surface reaction CNH2_ads → NH2_ads + C_ads at the Ni/Si-terminated (111) surface of NiSi; r²SCAN+rVV10//rev-vdW-DF2 (remark: the same calculation in rev-vdW-DF2 missed its lab check); intrinsic activation energy of the surface step, from the adsorbed reactant 0.91 eV